According to r²SCAN-D4//ωB97X-D3(BJ), the gas-phase dissociative electron attachment e⁻ + GeMe2Br → GeMeBr⁻ + CH3 (remark: not checked against measurements) has a minimum energy thermochemically required for the reaction at 0 K of 0.47 eV.
According to rev-vdW-DF2 with HSE06 band edges, B on the O site (BO) in magnesium aluminate spinel in Fd-3m, no. 227 (Δμ_i = 0 for all elements, relative to the elemental phases) (remark: an unsure finite-size correction; not checked against measurements) has an E_form (E_F at midgap) of 9.95 eV and a favoured charge state with the Fermi energy at the middle of the band gap of 3 e.
According to HSE06 on r²SCAN geometries, an In atom (bonded to 5 O and 1 H; to 5 O without the defect; 1.98 Å from the defect) at an O vacancy holding one H (charge -1; as H on metal; the missing O was bonded to 2 In and 1 Zn; nearest metals In at 1.7 Å, In at 2.1 Å, Zn at 2.1 Å, In at 3.4 Å and In at 3.5 Å) in non-crystalline In–Ga–Zn oxide with [In]:[Ga]:[Zn] = 4:2:3 (remark: such values missed their lab check, which had only other elements; a learned potential made the glass; metals trap two of the electrons, and in HSE06 such forms are almost never as stable as charge +1) has a C_Q(¹¹⁵In) of -150 MHz.
At the PBEsol + a Boltzmann size-effect model level, B20 PtAl (Fuchs–Sondheimer p = 0, no grain-boundary scattering, averaged over orientations) (remark: not checked against measurements; its bulk resistivity comes from a calculation that missed its lab check; leaves out conduction by topological surface states) shows a 295 K resistivity of a 5 nm-thick film of 58.4 micro-ohm cm, a 295 K resistivity of a 10 nm-thick film of 42.1 micro-ohm cm, a 295 K resistivity of a 20 nm-thick film of 33.0 micro-ohm cm and a 295 K resistivity of a 50 nm-thick film of 27.2 micro-ohm cm.
According to ωB97X-D3(BJ), gaseous SnF(OH) (name: fluoro(hydroxo)tin) has a Sn–F distance of 1.952 angstrom, a Sn–O distance of 1.961 angstrom and a F–Sn–O angle of 94 °.
At the RPBE//r²SCAN+rVV10 level, the etch reaction NiCl2(s) + 2 CO(g) → NiCl2(CO)2(g) of bulk solid phase of NiCl₂ in R-3m (remark: only r2SCAN+rVV10 has a lab check's verdict) shows an overall energy of reaction per atom etched of -0.77 eV.
According to r²SCAN+rVV10//rev-vdW-DF2, the reaction Si2* → 2 Si* on Co/Si-terminated CoSi(100) (remark: the same calculation in rev-vdW-DF2 missed its lab check; the saddle has no imaginary mode on a rigid slab; the slab's lower magnetic state isn't used) has an energy barrier for the surface reaction from the adsorbed initial state of 0.35 eV.
According to transition-state theory on rev-vdW-DF2//r²SCAN+rVV10 (no better than guessing on published processes), the initial uptake of tricarbonyl(2,3-dimethylbutadiene)ruthenium after the inhibitor butanethiol (100 Pa; a layer with a one-molecule gap in each cell wherever it stays) on clean Cu(111) vs. methylated amorphous SiO₂ as a proxy for SiOCH, with Si-CH₃ and OH densities of 2.8 and 1.4 nm⁻² (precursor pressure of 10 Pa) (remark: this method missed its lab check on sticking probabilities; first steps on ideal surfaces, not a film's selectivity; one patch of a glass that a learned potential made; the limits are for a further step that takes 1 s or no time; the slab may have a lower form; this approach missed its lab check on selectivity; uptake on Cu(111) is rough; uptake on SiOCH may be too low) has a log10 uptake-rate ratio, Cu(111) over SiOCH, at 250 °C (lower bound) of -19.9 and an upper limit of log10 of the uptake rate on Cu(111) over that on SiOCH at 250 °C of -17.4.
At the r²SCAN-D4/SMD//B3LYP-D4 level, the aqueous oxidation of the Si-Si bond of Si(OSiH3)(SiH3)(OH)-SiH3 (a cluster model of silicon with oxygen) by peracetic acid (3 further explicit waters, etchant at 1 mol/L, multistep oxidation) (remark: this method missed its lab check) shows a G(reactant complex) − G(separated reactants) at 25 °C of 17.7 kJ/mol, a relative Gibbs free energy of TS1 (Si-O bond forming and 3 H transfers, 25 °C, separated reactants set to zero) of 53.8 kJ/mol, a Gibbs free energy of the intermediate (adduct) relative to the separated reactants at 25 °C of 46.5 kJ/mol, a ΔG(TS2) vs. separated reactants (Si–O forming, Si–Si and O–O breaking, 2 H transfers, 25 °C) of 46.5 kJ/mol and a ΔG of the product complex vs. separated reactants (25 °C) of -518.8 kJ/mol.
According to DD-RSH-CAM, P on the O site (PO) in monoclinic zirconium dioxide in P2₁/c, no. 14 (4e site, 3 Zr + 1 O neighbors, mean distance 2.21 Å) has a d_NN(P–Zr) at q = -1 of 2.42 angstrom and a magnitude of the P displacement from its lattice site for defect charge -1 of 0.95 angstrom.
At the scalar-relativistic r²SCAN level, a neutral Y atom interacting with a neutral I atom in vacuum (state: lowest found, ratio: interaction energy / unscreened nuclear repulsion energy) (remark: not checked against measurements) shows a φ(r = 0.35 Å) of 0.0959, a φ(r = 0.4 Å) of 0.0752, a φ(r = 0.45 Å) of 0.0604, a φ(r = 0.5 Å) of 0.0498, a φ(r = 0.6 Å) of 0.0348 and a φ(r = 0.7 Å) of 0.0240.
At the HSE06 on r²SCAN+rVV10 geometries level, monoclinic (P21/c) HfO2 with Y on 12.5% of the cation sites, Ce on 6.25% of the cation sites and compensating vacancies on 3.12% of the O sites (stress-free, one quasi-random Hf26Y4Ce2O62 cell) (remark: not checked against measurements; the polar phase is strongly distorted) shows a total energy relative to the ferroelectric orthorhombic phase (Pca21) of -23.1 meV per formula unit.
According to HSE06 hybrid DFT, a Si dangling bond (backed by two Ge and one O) near the interface of HfO2/SiO2 on Si0.75Ge0.25(001) strained to Si (0.4 Å into the Si0.75Ge0.25 from interface 4, the lower (001) face of Si0.75Ge0.25 against SiO2, total charge -1, reaction: Si-H → H in one of that atom's back bonds) (remark: one path at one site in one model; this method missed its lab check) has an energy of the transition state relative to the neutral passivated site alone and an electron at the conduction edge of Si0.75Ge0.25 of 2.30 eV.
According to LAK on r²SCAN geometries, a Ga atom (neighbours O at 1.90, 1.93, 1.97, 2.00 and 2.13 Å; H at 1.78 Å; nearest metal Ga at 2.75 Å; 1.78 Å from the defect) at interstitial H (charge 0; as H on metal; nearest metals Ga at 1.8 Å, Ga at 2.5 Å, Zn at 2.7 Å, Zn at 3.1 Å and Zn at 3.3 Å) in non-crystalline In–Ga–Zn oxide with [In]:[Ga]:[Zn] = 1:3:6 (remark: a learned potential made the glass; this form is never the stable one in HSE06) has an integrated s spin density within the atom's PAW sphere of -0.014 electrons, a p component of the local spin magnetization in the PAW sphere of -0.003 electrons and a local d spin magnetization in the PAW sphere of 0.033 electrons.
At the PBE0-D3(BJ) on r²SCAN+rVV10 geometries level, the reaction Hf-O + H2 → Hf-H + H-O of one molecule with one Hf-O bond in amorphous phase of HfO₂ (one typical reaction site, bond length 2.17 Å, first shell of the attacked Hf: 7 O, of the leaving O: 4 Hf at 101°, 106° and 130° to the bond) (remark: a learned potential made the glass; the attacked bond doesn't fully break) shows a calculated gamma-point energy gap of the simulation cell at the TS geometry of 4.97 eV and a calculated Γ-point band gap of the product supercell of 4.80 eV.
At the r²SCAN on HSE06 geometries level, C on Si's site next to S on Si's site in diamond cubic Si in Fd-3m (charge +1, spin 1/2, about C3v symmetry, nucleus: S with 3 Si at 2.30 to 2.31 Å, part of the defect, 3.21 Å from the atom with the most spin) (remark: sensitive to the k-mesh; the isotropic part lacks core polarization) shows a ³³S hfcc a_iso of 29.3 MHz and an anisotropic ³³S hyperfine parameter b (A∥ = a + 2b) of 1.13 MHz.